First-principles data

Calculations on IrNi2Fe5 (I4/mmm) with r2SCAN yield an Ir NQCC (absolute value) of 74.4 MHz and a highest zero-field quadrupole resonance frequency of the Ir nuclei of 37.2 MHz.
Calculations on RhNiSrBa (R3m) with r²SCAN+rVV10 yield a Sr NQCC (absolute value) of 0.605 MHz, a highest zero-field quadrupole resonance frequency of the Sr nuclei of 0.101 MHz, an electric field gradient Vzz at Ni of -4.91 ×10²¹ V/m², a Ni-site field-gradient asymmetry parameter of 0.00, a Ni NQCC (absolute value) of 19.2 MHz and a highest zero-field quadrupole resonance frequency of the Ni nuclei of 9.61 MHz.
Calculations on In3IrLa3Si2 (P-62m) with r2SCAN yield an Ir NQCC (absolute value) of 163 MHz and a highest zero-field quadrupole resonance frequency of the Ir nuclei of 81.5 MHz.
Calculations on AuRb2Br5 (I4mm) with r²SCAN+rVV10 yield an Au NQCC (absolute value) of 40.2 MHz and a highest zero-field quadrupole resonance frequency of the Au nuclei of 20.1 MHz.
Calculations on AlCuLa6 (I4/mmm) with r2SCAN yield an Al NQCC (absolute value) of 0.219 MHz and a highest zero-field quadrupole resonance frequency of the Al nuclei of 0.066 MHz.
Calculations on AlGaAuCa (Cmc2_1) with r2SCAN yield an Au NQCC (absolute value) of 91.6 MHz and a highest zero-field quadrupole resonance frequency of the Au nuclei of 51.5 MHz.
With r²SCAN+rVV10, we obtain for RbHgICl2 (Pmmn) a Hg NQCC (absolute value) of 399 MHz and a highest zero-field quadrupole resonance frequency of the Hg nuclei of 213 MHz.
Calculations on AuKI2Br2 (P2_1/c) with r²SCAN+rVV10 yield an Au NQCC (absolute value) of 108 MHz and a highest zero-field quadrupole resonance frequency of the Au nuclei of 55.2 MHz.
With r2SCAN, we obtain for Al2ZnAuCa (Imm2) an Au NQCC (absolute value) of 139 MHz and a highest zero-field quadrupole resonance frequency of the Au nuclei of 73.1 MHz.
With r2SCAN, we obtain for Ir2LaB2 (Fddd) an Ir NQCC (absolute value) of 462 MHz and a highest zero-field quadrupole resonance frequency of the Ir nuclei of 243 MHz.
With r2SCAN, we obtain for Al3Cu2IrHf3 (P-62m) an Ir NQCC (absolute value) of 279 MHz and a highest zero-field quadrupole resonance frequency of the Ir nuclei of 139 MHz.
Calculations on MgAu2Al (P4/mmm) with r2SCAN yield an Au NQCC (absolute value) of 59.8 MHz and a highest zero-field quadrupole resonance frequency of the Au nuclei of 29.9 MHz.
With r²SCAN+rVV10, we obtain for Sr8NiZn2 (C2/m) a Zn NQCC (absolute value) of 10.2 MHz and a highest zero-field quadrupole resonance frequency of the Zn nuclei of 2.83 MHz.
With r2SCAN, we obtain for Al3IrMg3Si2 (P-62m) an Ir NQCC (absolute value) of 153 MHz and a highest zero-field quadrupole resonance frequency of the Ir nuclei of 76.6 MHz.
With r²SCAN+rVV10, we obtain for AlAuK2Cl6 (C2) an Au NQCC (absolute value) of 559 MHz and a highest zero-field quadrupole resonance frequency of the Au nuclei of 280 MHz.
Calculations on IrCu2O6 (Pnnm) with r2SCAN yield an Ir NQCC (absolute value) of 281 MHz and a highest zero-field quadrupole resonance frequency of the Ir nuclei of 142 MHz.
Calculations on Ir3WY2 (P6_3/mmc) with r2SCAN yield an Ir NQCC (absolute value) of 277 MHz and a highest zero-field quadrupole resonance frequency of the Ir nuclei of 147 MHz.
With r2SCAN, we obtain for AuTcPu2 (P4/mmm) an Au NQCC (absolute value) of 25.4 MHz and a highest zero-field quadrupole resonance frequency of the Au nuclei of 12.7 MHz.
Calculations on Zn15Au2Hf2 (R-3m) with r2SCAN yield an Au NQCC (absolute value) of 50.6 MHz and a highest zero-field quadrupole resonance frequency of the Au nuclei of 25.3 MHz.
Calculations on Hf2AuSb3 (P-4m2) with r2SCAN yield an Au NQCC (absolute value) of 225 MHz and a highest zero-field quadrupole resonance frequency of the Au nuclei of 113 MHz.
Calculations on Sn4AuCu2 (R-3m) with r2SCAN yield an Au NQCC (absolute value) of 149 MHz and a highest zero-field quadrupole resonance frequency of the Au nuclei of 74.4 MHz.
Calculations on Ga4IrCa (Pmma) with r2SCAN yield an Ir NQCC (absolute value) of 30.0 MHz and a highest zero-field quadrupole resonance frequency of the Ir nuclei of 16.7 MHz.
With r2SCAN, we obtain for GaIn2Ba5 (Pbam) a Ga NQCC (absolute value) of 16.6 MHz and a highest zero-field quadrupole resonance frequency of the Ga nuclei of 8.86 MHz.
Calculations on Ni2IrSi (P4/mmm) with r2SCAN yield an Ir NQCC (absolute value) of 446 MHz and a highest zero-field quadrupole resonance frequency of the Ir nuclei of 223 MHz.
Calculations on CoLa2Sr (R3m) with r2SCAN yield a Co NQCC (absolute value) of 10.0 MHz and a highest zero-field quadrupole resonance frequency of the Co nuclei of 2.15 MHz.
Calculations on IrInBa4O8 (Cmmm) with r2SCAN yield an Ir NQCC (absolute value) of 501 MHz and a highest zero-field quadrupole resonance frequency of the Ir nuclei of 250 MHz.
With r2SCAN, we obtain for SnGa2AuSr (Imm2) an Au NQCC (absolute value) of 157 MHz and a highest zero-field quadrupole resonance frequency of the Au nuclei of 84.0 MHz.
Calculations on C12H18ClIrO (P-1) with r²SCAN+rVV10 yield an O NQCC (absolute value) of 0.634 MHz and a highest zero-field quadrupole resonance frequency of the O nuclei of 0.190 MHz.
With r2SCAN, we obtain for Au3Ir3La8N (R-3m) an Au NQCC (absolute value) of 96.2 MHz and a highest zero-field quadrupole resonance frequency of the Au nuclei of 54.4 MHz.
Calculations on Na6BaHg2 (P4/mmm) with r2SCAN yield a Hg NQCC (absolute value) of 100 MHz and a highest zero-field quadrupole resonance frequency of the Hg nuclei of 50.0 MHz.
With r2SCAN, we obtain for Pd3IrCa2Ge4 (P-4m2) an Ir NQCC (absolute value) of 11.3 MHz and a highest zero-field quadrupole resonance frequency of the Ir nuclei of 5.66 MHz.
Calculations on IrNiSi2 (Pmm2) with r2SCAN yield an Ir NQCC (absolute value) of 267 MHz and a highest zero-field quadrupole resonance frequency of the Ir nuclei of 147 MHz.